DFT results

According to PBE+U, BaPr2Mn2O7 (space group Cmcm) has an energy of formation of -2.97 eV per atom.
According to LAK, ZrSe$_{2}$ (zirconium diselenide) (space group P2$_{1}$/c) (remark: doubtful: it includes the strain energy of another functional's geometry) has an energy of formation of -1.36 eV per atom.
At the LDA level, La$_{2}$V$_{2}$O$_{9}$ (space group C2/m) (remark: doubtful: it includes the strain energy of another functional's geometry) shows an energy of formation of -2.86 eV per atom.
At the LDA level, Sc2GaBiO6 (space group Cm) shows an energy of formation of -2.71 eV per atom.
According to PBEsol, TiSnO$_{4}$ (space group R$\bar{3}$m) has an energy of formation of -2.21 eV per atom.
According to AM05, CuNiCl$_{4}$ (space group Cmmm) (remark: doubtful: it relaxed to a cell whose proportions differ from the given one's by over 8%) has an energy of formation of -0.45 eV per atom.
According to MACE-MPA-0 (machine-learned potential), CoNi (space group Fd-3m) has an energy of formation of 0.01 eV per atom.
At the PBEsol level, Ti$_{4}$In$_{2}$BO (space group P$\bar{3}$m1) shows an energy of formation of -0.93 eV per atom.
According to PET-OMat-S (machine-learned potential), InGa4Bi5 (space group R3m) has an energy of formation of 0.05 eV per atom.
At the LDA level, TlAlH4 (space group I4/mcm) (remark: doubtful: it includes the strain energy of another functional's geometry) shows an energy of formation of 0.03 eV per atom.
At the r2SCAN level, Ba3Ti2SnO9 (space group Cmmm) (remark: doubtful: it includes the strain energy of another functional's geometry) shows an energy of formation of -3.10 eV per atom.
At the PBE level, TiTaNbC$_{3}$ (space group P$\bar{3}$m1) (P$\bar{3}$m1 site ordering, fraction of unlike pairs = 0%) (remark: doubtful: it includes the strain energy of another functional's geometry) shows an energy of formation of -0.76 eV per atom.
According to SevenNet-l3i5 (machine-learned potential), B$_{6}$N$_{5}$P (space group Cm) (remark: doubtful: it includes the strain energy of another functional's geometry) has an energy of formation of -0.93 eV per atom.
At the MACE-MPA-0 (machine-learned potential) level, BiScO3 (space group Pm-3m) shows an energy of formation of -2.19 eV per atom.
At the PBE level, NdCr$_{4}$C$_{4}$ (space group P4$_{2}$/nmc) shows an energy of formation of 0.20 eV per atom.
According to WC, TaNb$_{2}$VO$_{10}$ (space group Pm) (remark: doubtful: it includes the strain energy of another functional's geometry) has an energy of formation of -2.59 eV per atom.
At the PBEsol level, a 2D slab of NbTe$_{2}$ (niobium ditelluride) shows an energy of formation of -0.40 eV per atom.
At the PBEsol level, GaB$_{2}$Al$_{3}$Sb$_{6}$ (space group P31m) shows an energy of formation of 0.17 eV per atom.
At the SevenNet-l3i5 (machine-learned potential) level, AuAlO$_{2}$ (space group R$\bar{3}$m) shows an energy of formation of -1.62 eV per atom.
At the LDA level, Al4PAsSb2 (space group P3m1) shows an energy of formation of -0.28 eV per atom.
According to rev-vdW-DF2, SnWS$_{2}$Se$_{2}$ (space group P2/m) has an energy of formation of -0.41 eV per atom.
According to LDA, ordered In$_{0.5}$Ga$_{0.5}$As (space group Aem2) has an energy of formation of -0.26 eV per atom.
At the PET-OMat-S (machine-learned potential) level, TaTe$_{4}$ (tantalum tetratelluride) (space group P4/mcc) shows an energy of formation of -0.27 eV per atom.
At the r2SCAN level, MoReS2Se2 (space group P3m1) (remark: doubtful: it includes the strain energy of another functional's geometry) shows an energy of formation of -0.55 eV per atom.